Simulation summary

CsCl-type ZrZn | r²SCAN | mass per unit volume: 7.08 g cm⁻³ | decomposition energy ΔEd (compound minus competing phases): -30 meV/atom | E_coh: 3.89 eV atom⁻¹ | electronic DOS g(EF): 0.16 per eV per atom
Li₂NiSnO₄ (P2/m, #10) | r2SCAN+U | mass per unit volume: 5.43 g cm⁻³ | decomposition energy ΔEd (compound minus competing phases): 20 meV/atom
CaRhBi₂ (P4/nmm, #129) | r2SCAN+rVV10 | mass per unit volume: 9.20 g cm⁻³ | decomposition energy ΔEd (compound minus competing phases): 32 meV/atom | E_coh: 3.84 eV atom⁻¹ | electronic DOS g(EF): 0.51 per eV per atom
CaAg₁₁V₁₂F₇₂ (C2/m, #12) | r²SCAN | mass per unit volume: 3.76 g cm⁻³ | decomposition energy ΔEd (compound minus competing phases): 13 meV/atom | E_coh: 4.22 eV atom⁻¹ | electronic DOS g(EF): 0.21 per eV per atom
BaPtGe₃ (I4mm, #107) | r²SCAN | mass per unit volume: 8.44 g cm⁻³ | decomposition energy ΔEd (compound minus competing phases): -60 meV/atom | E_coh: 4.55 eV atom⁻¹ | electronic DOS g(EF): 0.31 per eV per atom
Hf₆Co₁₆Si₇ (Fm3̄m, #225) | r²SCAN | mass per unit volume: 10.17 g cm⁻³ | decomposition energy ΔEd (compound minus competing phases): -64 meV/atom | E_coh: 5.66 eV atom⁻¹ | electronic DOS g(EF): 0.39 per eV per atom
BaGaN (P4/nmm, #129) | r²SCAN | mass per unit volume: 5.55 g cm⁻³ | decomposition energy ΔEd (compound minus competing phases): 98 meV/atom | E_coh: 3.81 eV atom⁻¹ | electronic DOS g(EF): 0.28 per eV per atom
chalcopyrite ZnGeP₂ (I4̄2d, #122) | r²SCAN | mass per unit volume: 4.17 g cm⁻³ | decomposition energy ΔEd (compound minus competing phases): -42 meV/atom | E_coh: 3.32 eV atom⁻¹ [experimental value: density 4.17 g/cm³ (chalcopyrite)]
Sc₃AsTe₂ (C2/m, #12) | r2SCAN+rVV10 | mass per unit volume: 5.46 g cm⁻³ | decomposition energy ΔEd (compound minus competing phases): 41 meV/atom | E_coh: 4.91 eV atom⁻¹ | electronic DOS g(EF): 0.56 per eV per atom
Ga3AlN4 (Pm) | LDA | mass per unit volume: 5.59 g cm⁻³ | decomposition energy ΔEd (compound minus competing phases): 4 meV/atom
HgGeSe (Imm2, #44) | r2SCAN+rVV10 | mass per unit volume: 7.23 g cm⁻³ | decomposition energy ΔEd (compound minus competing phases): 47 meV/atom | E_coh: 2.62 eV atom⁻¹ | electronic DOS g(EF): 0.00 per eV per atom
Al₃O₃N (R3̄m, #166) | r²SCAN | mass per unit volume: 3.74 g cm⁻³ | decomposition energy ΔEd (compound minus competing phases): 57 meV/atom | E_coh: 6.21 eV atom⁻¹ [experimental value: Al3O3N (cubic, Fd-3m): density 3.78 g/cm³ (calculated from lattice parameter)]
Ta3Ga (P42/n) | r²SCAN | mass per unit volume: 14.65 g cm⁻³ | decomposition energy ΔEd (compound minus competing phases): 46 meV/atom | E_coh: 6.86 eV atom⁻¹ | electronic DOS g(EF): 0.66 per eV per atom
Sr₂CuSi (R3m, #160) | r2SCAN+rVV10 | mass per unit volume: 3.53 g cm⁻³ | decomposition energy ΔEd (compound minus competing phases): 19 meV/atom | E_coh: 3.55 eV atom⁻¹ | electronic DOS g(EF): 0.71 per eV per atom
Ag₁₂Zn₁₂In₁₁IrSe₃₆ (P1, #1) | r2SCAN+rVV10 | mass per unit volume: 5.76 g cm⁻³ | decomposition energy ΔEd (compound minus competing phases): 55 meV/atom | E_coh: 3.21 eV atom⁻¹ | electronic DOS g(EF): 0.00 per eV per atom
La2NF (R-3m) | r²SCAN | mass per unit volume: 7.04 g cm⁻³ | decomposition energy ΔEd (compound minus competing phases): 60 meV/atom | E_coh: 5.66 eV atom⁻¹ | electronic DOS g(EF): 0.31 per eV per atom
GaVMoO₇ (P1̄, #2) | r2SCAN+U | mass per unit volume: 3.91 g cm⁻³ | decomposition energy ΔEd (compound minus competing phases): 2 meV/atom
BaCuSiTe3 (Pc) | r²SCAN | mass per unit volume: 5.28 g cm⁻³ | decomposition energy ΔEd (compound minus competing phases): 8 meV/atom | E_coh: 3.70 eV atom⁻¹ [experimental value: BaCuSiTe3 (monoclinic): density 5.444 g/cm³ (from X-ray cell)]
Pb15RhTe24 (P1) | r2SCAN+rVV10 | mass per unit volume: 7.82 g cm⁻³ | decomposition energy ΔEd (compound minus competing phases): 112 meV/atom | E_coh: 3.10 eV atom⁻¹ | electronic DOS g(EF): 0.27 per eV per atom
NaPd₃S₄ (Pm3̄n, #223) | r²SCAN | mass per unit volume: 5.38 g cm⁻³ | decomposition energy ΔEd (compound minus competing phases): 107 meV/atom | E_coh: 3.66 eV atom⁻¹ | electronic DOS g(EF): 0.71 per eV per atom
Sr₂La₂MgTi₃O₁₂ (P1, #1) | r²SCAN | mass per unit volume: 5.60 g cm⁻³ | decomposition energy ΔEd (compound minus competing phases): 16 meV/atom | E_coh: 6.55 eV atom⁻¹
TaRhGa (P6̄2m, #189) | r²SCAN | mass per unit volume: 12.87 g cm⁻³ | decomposition energy ΔEd (compound minus competing phases): 27 meV/atom | E_coh: 5.99 eV atom⁻¹ | electronic DOS g(EF): 0.49 per eV per atom
Mg3NF3 (Pm-3m) | r²SCAN | mass per unit volume: 3.24 g cm⁻³ | decomposition energy ΔEd (compound minus competing phases): -15 meV/atom | E_coh: 4.61 eV atom⁻¹ [experimental value: density 3.18 g/cm³ (cubic, X-ray density, powder X-ray diffraction)]
Hf₃Zn₁₁ (Cmmm, #65) | r²SCAN | mass per unit volume: 9.48 g cm⁻³ | decomposition energy ΔEd (compound minus competing phases): 37 meV/atom | E_coh: 2.71 eV atom⁻¹ | electronic DOS g(EF): 0.44 per eV per atom
Ni₁₅O₁₆ (C2/m, #12) | r²SCAN | mass per unit volume: 6.64 g cm⁻³ | decomposition energy ΔEd (compound minus competing phases): 29 meV/atom | E_coh: 4.85 eV atom⁻¹ | electronic DOS g(EF): 0.09 per eV per atom
NaAsF₆ (R3̄, #148) | r2SCAN+rVV10 | mass per unit volume: 3.46 g cm⁻³ | decomposition energy ΔEd (compound minus competing phases): -187 meV/atom | E_coh: 3.81 eV atom⁻¹
Ca4Cd3Pb (I4/mmm) | r2SCAN+rVV10 | mass per unit volume: 5.29 g cm⁻³ | decomposition energy ΔEd (compound minus competing phases): 21 meV/atom | E_coh: 2.47 eV atom⁻¹ | electronic DOS g(EF): 0.44 per eV per atom
PrRhBr (P-3m1) | r2SCAN+rVV10 | mass per unit volume: 6.43 g cm⁻³ | decomposition energy ΔEd (compound minus competing phases): 17 meV/atom | electronic DOS g(EF): 0.11 per eV per atom
Zn2As2O7 (C2/m) | r²SCAN | mass per unit volume: 4.98 g cm⁻³ | decomposition energy ΔEd (compound minus competing phases): 14 meV/atom | E_coh: 4.03 eV atom⁻¹
Ag₂BiSbSe₄ (I4̄m2, #119) | r2SCAN+rVV10 | mass per unit volume: 7.47 g cm⁻³ | decomposition energy ΔEd (compound minus competing phases): 40 meV/atom | E_coh: 3.05 eV atom⁻¹ | electronic DOS g(EF): 0.08 per eV per atom
Ta₂NbC₃ (Immm, #71) | r²SCAN | mass per unit volume: 12.17 g cm⁻³ | decomposition energy ΔEd (compound minus competing phases): 13 meV/atom | E_coh: 8.21 eV atom⁻¹ | electronic DOS g(EF): 0.31 per eV per atom
ordered Mg₀.₅Cd₀.₅Te (P3m1, #156) | r2SCAN+rVV10 | mass per unit volume: 4.78 g cm⁻³ | decomposition energy ΔEd (compound minus competing phases): 4 meV/atom | E_coh: 2.81 eV atom⁻¹